Simulation summary

zirconium disilicide (ZrSi2) [P4_2/nmc], (100) slab by r²SCAN => specific surface energy 1.76 J/m2
In2TiSe5 [C2/m], (11-2) slab by r²SCAN => specific surface energy 0.17 J/m2
PbZrO3 [R3m], (01-12) surface by r²SCAN => specific surface energy 1.11 J/m2
AgCuMgGeTe4 [I-4], (114) slab by r2SCAN+rVV10 => specific surface energy 0.51 J/m2
tungsten phosphide (WP) [I4_1md], (001) slab by r²SCAN => specific surface energy 1.92 J/m2
MgCuP [F-43m], (331) slab by r²SCAN => specific surface energy 0.82 J/m2
Hg3Te2I2 [I2_13], (310) slab by r2SCAN+rVV10 (remark: perhaps lowered by a distortion) => specific surface energy 0.31 J/m2
BaIr2Si2 [P21/c], (011) surface by r²SCAN => specific surface energy 1.17 J/m2